First-principles data

Crystal; Case; Method; Remark; Result
anatase TiO2(001) with 4.7 terminal OH groups per nm², hydroxylated; etch step HBr(g) → Br (on 1 Ti) + H (on 1 O) (HBr splitting its H-Br bond, starting over Ti and O), 1.28 nm² surface cell; ωB97M-V//r²SCAN+rVV10; "not checked against measurements; other bonds change too"; energy of reaction ΔEr for the same dissociation to the most energetically favorable product found (referenced to separated reactants, bonding not necessarily as written) -0.64 eV
amorphous InGaZnO4 surface with an OH density of 6.9 nm⁻²; etch step HBr(g) → Br (held as an anion, near the surface but with no covalent bond to it) + H (on 1 O) (HBr splitting its H-Br bond, starting over Ga and O), 1.16 nm² surface cell; rev-vdW-DF2//r²SCAN+rVV10; "not checked against measurements; one patch of a glass that a learned potential made; other bonds change too; the surface is metastable, as it has a lower form"; energy of reaction ΔEr for the same dissociation to the most energetically favorable product found (referenced to separated reactants, bonding not necessarily as written) -1.90 eV
bare monoclinic ZrO2(001); etch step HBr(g) → Br (on 2 Zr) + H (on 1 O) (HBr splitting its H-Br bond, starting over Zr and O), 1.07 nm² cell; RPBE//r²SCAN+rVV10; "not checked against measurements; other bonds change too; the surface is metastable, as it has a lower form"; energy of the same dissociation (from the separated reactants to its lowest product found, which may be bonded otherwise than in the equation) -1.66 eV
amorphous Al2O3 surface with 7.2 fluorine atoms per square nanometer; etch step *AlF2 + HCl(g) → *AlF2-Cl + H (on 1 O) (HCl splitting its H-Cl bond), initial bonded neighbors of the site's Al atom: F 1.65 Å, F 1.72 Å, O 1.79 Å, O 1.82 Å, 1.11 nm² slab cell; RPBE//r²SCAN+rVV10; "not checked against measurements; one patch of a glass that a learned potential made; one site of one small amorphous model; other bonds change too; the surface is metastable, as it has a lower form"; energy of the same dissociation (from the separated reactants to its lowest product found, which may be bonded otherwise than in the equation) -1.37 eV